Calculated properties

Formula, Symmetry, Case, Theory, Remark, Result
Ta4VC5, C2/m, -, DFT-r2SCAN, -, smallest first-neighbour distance of vanadium 2.188 angstrom; maximum first-shell V–neighbour separation r_max 2.199 angstrom
TaVS5, P2/m, -, DFT-PBEsol, -, smallest first-neighbour distance of vanadium 2.190 angstrom; maximum first-shell V–neighbour separation r_max 2.665 angstrom
Ta3VO10, Pm, -, DFT-PBEsol, doubtful, smallest first-neighbour distance of vanadium 1.606 angstrom
TaVMoO8, Cm, -, DFT-r2SCAN, -, smallest first-neighbour distance of vanadium 1.589 angstrom; maximum first-shell V–neighbour separation r_max 1.712 angstrom
MgBiVO5, P21/c, -, DFT-PBEsol, -, smallest first-neighbour distance of vanadium 1.692 angstrom; maximum first-shell V–neighbour separation r_max 1.734 angstrom
VMnAg5, Cm, -, DFT-PBEsol, not the ground state, smallest first-neighbour distance of vanadium 2.800 angstrom; maximum first-shell V–neighbour separation r_max 2.908 angstrom
Nb3VO8, P2/m, -, DFT-PBE, -, smallest first-neighbour distance of vanadium 2.016 angstrom; maximum first-shell V–neighbour separation r_max 2.020 angstrom
spinel V3O4, -, +1.2% (001) biaxial strain, DFT-PBEsol, "doubtful: the cells may be in different spin or electronic states, so their differences needn't come from the stated change", smallest first-neighbour distance of vanadium 1.923 angstrom
HfTiV2N4, P2/m, -, DFT-PBEsol, -, smallest first-neighbour distance of vanadium 2.062 angstrom; maximum first-shell V–neighbour separation r_max 2.110 angstrom
VSn2S2Se4, Cm, -, PBE+D3(BJ), -, smallest first-neighbour distance of vanadium 2.394 angstrom; maximum first-shell V–neighbour separation r_max 2.584 angstrom
copper pyrovanadate, C2/m, -, DFT-PBE, -, smallest first-neighbour distance of vanadium 1.686 angstrom; maximum first-shell V–neighbour separation r_max 1.786 angstrom
TaVO5, P2_1/m, -, DFT-r2SCAN, -, smallest first-neighbour distance of vanadium 1.600 angstrom; maximum first-shell V–neighbour separation r_max 1.991 angstrom